First-principles data

crystal  symmetry  system  theory  result
GaCu32Li16Ge3Si12  Im-3m  -  r²SCAN  least plasma energy over polarisations 5.92 eV; ratio of the second-greatest to the greatest of the three principal plasma energies 1; share of sunlight that a flat surface absorbs 28 %; transmittance of daylight through a film 10 nm thick 74 %; plasmonic quality −ε1/ε2 at 633 nm 3.18; reflectance at 633 nm 79 %
BiO2  P42/mnm  -  r²SCAN  least plasma energy over polarisations 3.62 eV; ratio of the second-greatest to the greatest of the three principal plasma energies 1; share of sunlight that a flat surface absorbs 65 %; transmittance of daylight through a film 10 nm thick 86 %; plasmonic quality −ε1/ε2 at 633 nm 0.00; reflectance at 633 nm 7 %
LiCu2InS4  I-4  -  r2SCAN+rVV10  least plasma energy over polarisations 2.62 eV; ratio of the second-greatest to the greatest of the three principal plasma energies 0.78; share of sunlight that a flat surface absorbs 63 %; transmittance of daylight through a film 200 nm thick 16 %; plasmonic quality −ε1/ε2 at 555 nm 0.00; reflectance at 555 nm 8 %
Y3Ca2Te4F2  P-3m1  -  r2SCAN+rVV10  least plasma energy over polarisations 1.15 eV; ratio of the second-greatest to the greatest of the three principal plasma energies 1; share of sunlight that a flat surface absorbs 51 %; transmittance of daylight through a film 200 nm thick 11 %; plasmonic quality −ε1/ε2 at 555 nm 0.00; reflectance at 555 nm 7 %
CuLi3S8  P21/c  wavelength: 633, thickness: 10  r²SCAN  least plasma energy over polarisations 1.30 eV; ratio of the second-greatest to the greatest of the three principal plasma energies 0.98; width of the clear window above the lowest plasmon 0.00 eV; reflectance at 633 nm 23 %; plasmonic quality −ε1/ε2 at 633 nm 0.19; lightness L* 38
Tb3PS2  Immm  -  r²SCAN  least plasma energy over polarisations 4.95 eV; ratio of the second-greatest to the greatest of the three principal plasma energies 0.92; share of sunlight that a flat surface absorbs 38 %; transmittance of daylight through a film 200 nm thick 6 %; plasmonic quality −ε1/ε2 at 555 nm 0.00; reflectance at 555 nm 11 %
Ti5Ge2N8  R-3m  -  r²SCAN  least plasma energy over polarisations 0.20 eV; ratio of the second-greatest to the greatest of the three principal plasma energies 1; share of sunlight that a flat surface absorbs 44 %; transmittance of daylight through a film 200 nm thick 4 %; plasmonic quality −ε1/ε2 at 555 nm 0.00; reflectance at 555 nm 12 %
Mg2LiSbP  P3m1  -  r²SCAN  least plasma energy over polarisations 2.42 eV; ratio of the second-greatest to the greatest of the three principal plasma energies 1; share of sunlight that a flat surface absorbs 61 %; plasmonic quality −ε1/ε2 at 1064 nm 0.41; reflectance at 1064 nm 51 %; contrast of the reflectance between polarisations at 1064 nm 35 points
AlK6O3  P-1  wavelength: 633, thickness: 10  r²SCAN  least plasma energy over polarisations 1.67 eV; ratio of the second-greatest to the greatest of the three principal plasma energies 0.72; reflectance at 633 nm 59 %; plasmonic quality −ε1/ε2 at 633 nm 1.58; lightness L* 69; redness a* 9
KGa2F6  Fm-3m  -  r²SCAN  least plasma energy over polarisations 3.62 eV; ratio of the second-greatest to the greatest of the three principal plasma energies 1; share of sunlight that a flat surface absorbs 27 %; transmittance of daylight through a film 10 nm thick 98 %; plasmonic quality −ε1/ε2 at 633 nm 7.10; reflectance at 633 nm 87 %
Mo8O15N  P1  wavelength: 555, thickness: 200  GGA-PBEsol  least plasma energy over polarisations 2.13 eV; ratio of the second-greatest to the greatest of the three principal plasma energies 0.86; reflectance at 555 nm 21 %; plasmonic quality −ε1/ε2 at 555 nm 0.00; lightness L* 55; redness a* 10
Ag3Rb10O4  R-3m  -  r2SCAN+rVV10  least plasma energy over polarisations 0.31 eV; ratio of the second-greatest to the greatest of the three principal plasma energies 1; share of sunlight that a flat surface absorbs 59 %; transmittance of daylight through a film 10 nm thick 92 %; plasmonic quality −ε1/ε2 at 633 nm 0.08; reflectance at 633 nm 29 %
Nd3CaTe4  I4/mmm  -  r²SCAN  least plasma energy over polarisations 2.44 eV; ratio of the second-greatest to the greatest of the three principal plasma energies 1; share of sunlight that a flat surface absorbs 50 %; transmittance of daylight through a film 200 nm thick 9 %; plasmonic quality −ε1/ε2 at 555 nm 0.00; reflectance at 555 nm 9 %
Al8Fe3CoN12  P3m1  wavelength: 555, thickness: 200  r²SCAN  least plasma energy over polarisations 0.00 eV; ratio of the second-greatest to the greatest of the three principal plasma energies 0.94; reflectance at 555 nm 26 %; plasmonic quality −ε1/ε2 at 555 nm 0.00; lightness L* 58; redness a* 2
anti-ThCr2Si2-type BiLa2O2  -  -  r²SCAN  least plasma energy over polarisations 0.17 eV; ratio of the second-greatest to the greatest of the three principal plasma energies 1; share of sunlight that a flat surface absorbs 52 %; transmittance of daylight through a film 10 nm thick 93 %; plasmonic quality −ε1/ε2 at 633 nm 0.00; reflectance at 633 nm 43 %
Mg2La4P3S2  P-3m1  -  r2SCAN+rVV10  least plasma energy over polarisations 1.15 eV; ratio of the second-greatest to the greatest of the three principal plasma energies 1; share of sunlight that a flat surface absorbs 56 %; transmittance of daylight through a film 200 nm thick 7 %; plasmonic quality −ε1/ε2 at 555 nm 0.00; reflectance at 555 nm 19 %
Sc3S4  Cmmm  wavelength: 1064, thickness: 10  GGA-PBEsol  least plasma energy over polarisations 3.52 eV; ratio of the second-greatest to the greatest of the three principal plasma energies 0.97; width of the clear window above the lowest plasmon 0.86 eV; reflectance at 1064 nm 51 %; plasmonic quality −ε1/ε2 at 1064 nm 1.42; lightness L* 59
Hf7Ge2N10  P-3m1  -  r²SCAN  least plasma energy over polarisations 0.46 eV; ratio of the second-greatest to the greatest of the three principal plasma energies 1; share of sunlight that a flat surface absorbs 20 %; transmittance of daylight through a film 10 nm thick 80 %; plasmonic quality −ε1/ε2 at 800 nm 14.16; reflectance at 800 nm 97 %
Sc4CaSe4I2  P-3m1  -  r2SCAN+rVV10  least plasma energy over polarisations 0.35 eV; ratio of the second-greatest to the greatest of the three principal plasma energies 1; share of sunlight that a flat surface absorbs 55 %; transmittance of daylight through a film 200 nm thick 2 %; plasmonic quality −ε1/ε2 at 555 nm 0.04; reflectance at 555 nm 20 %
MoVSr2O6  P4/mmm  -  r²SCAN  least plasma energy over polarisations 0.46 eV; ratio of the second-greatest to the greatest of the three principal plasma energies 1; share of sunlight that a flat surface absorbs 52 %; transmittance of daylight through a film 10 nm thick 81 %; plasmonic quality −ε1/ε2 at 633 nm 0.07; reflectance at 633 nm 50 %
Ge4Mo3N9  P-6m2  -  r²SCAN  least plasma energy over polarisations 0.00 eV; ratio of the second-greatest to the greatest of the three principal plasma energies 1; share of sunlight that a flat surface absorbs 71 %; transmittance of daylight through a film 200 nm thick 7 %; plasmonic quality −ε1/ε2 at 555 nm 0.00; reflectance at 555 nm 29 %
Y2BiO2  I4/mmm  -  r²SCAN  least plasma energy over polarisations 0.28 eV; ratio of the second-greatest to the greatest of the three principal plasma energies 1; share of sunlight that a flat surface absorbs 45 %; transmittance of daylight through a film 10 nm thick 95 %; plasmonic quality −ε1/ε2 at 633 nm 0.00; reflectance at 633 nm 65 %
LiMg3Pd2AgSn3  P3m1  -  r2SCAN+rVV10  least plasma energy over polarisations 4.77 eV; ratio of the second-greatest to the greatest of the three principal plasma energies 1; share of sunlight that a flat surface absorbs 29 %; transmittance of daylight through a film 10 nm thick 74 %; plasmonic quality −ε1/ε2 at 633 nm 2.56; reflectance at 633 nm 78 %
WN2H2  P-3m1  -  r²SCAN  least plasma energy over polarisations 1.23 eV; ratio of the second-greatest to the greatest of the three principal plasma energies 1; share of sunlight that a flat surface absorbs 49 %; transmittance of daylight through a film 10 nm thick 56 %; plasmonic quality −ε1/ε2 at 633 nm 1.10; reflectance at 633 nm 55 %
SiAs2Se4  Pccm  -  r²SCAN  least plasma energy over polarisations 0.42 eV; ratio of the second-greatest to the greatest of the three principal plasma energies 0.85; share of sunlight that a flat surface absorbs 39 %; transmittance of daylight through a film 10 nm thick 57 %; plasmonic quality −ε1/ε2 at 633 nm 0.51; reflectance at 633 nm 62 %
HfBiNd2O4  P4/mmm  -  r²SCAN  least plasma energy over polarisations 0.12 eV; ratio of the second-greatest to the greatest of the three principal plasma energies 1; share of sunlight that a flat surface absorbs 52 %; transmittance of daylight through a film 10 nm thick 94 %; plasmonic quality −ε1/ε2 at 633 nm 0.00; reflectance at 633 nm 47 %
Ca9Pd  P-31m  -  r²SCAN  least plasma energy over polarisations 3.23 eV; ratio of the second-greatest to the greatest of the three principal plasma energies 1; share of sunlight that a flat surface absorbs 24 %; transmittance of daylight through a film 10 nm thick 66 %; plasmonic quality −ε1/ε2 at 633 nm 2.31; reflectance at 633 nm 79 %
Ti3O4F  Immm  -  r²SCAN  least plasma energy over polarisations 2.04 eV; ratio of the second-greatest to the greatest of the three principal plasma energies 0.73; share of sunlight that a flat surface absorbs 42 %; transmittance of daylight through a film 200 nm thick 0.00 %; plasmonic quality −ε1/ε2 at 555 nm 2.24; reflectance at 555 nm 51 %
Sn2Au2LiNa2  P-4m2  -  r²SCAN  least plasma energy over polarisations 5.19 eV; ratio of the second-greatest to the greatest of the three principal plasma energies 1; share of sunlight that a flat surface absorbs 32 %; transmittance of daylight through a film 10 nm thick 68 %; plasmonic quality −ε1/ε2 at 633 nm 2.06; reflectance at 633 nm 77 %
Mo3O7F2  C2  -  r²SCAN  least plasma energy over polarisations 3.53 eV; ratio of the second-greatest to the greatest of the three principal plasma energies 0.91; share of sunlight that a flat surface absorbs 52 %; transmittance of daylight through a film 200 nm thick 18 %; plasmonic quality −ε1/ε2 at 555 nm 0.00; reflectance at 555 nm 4 %
NdSr3O4  Pm-3m  -  r2SCAN+rVV10  least plasma energy over polarisations 3.90 eV; ratio of the second-greatest to the greatest of the three principal plasma energies 1; share of sunlight that a flat surface absorbs 53 %; transmittance of daylight through a film 10 nm thick 94 %; plasmonic quality −ε1/ε2 at 633 nm 0.91; reflectance at 633 nm 43 %
HfLiS2  P63/mmc  wavelength: 633, thickness: 10  r²SCAN  least plasma energy over polarisations 1.25 eV; ratio of the second-greatest to the greatest of the three principal plasma energies 1; width of the clear window above the lowest plasmon 1.03 eV; reflectance at 633 nm 21 %; plasmonic quality −ε1/ε2 at 633 nm 0.00; lightness L* 58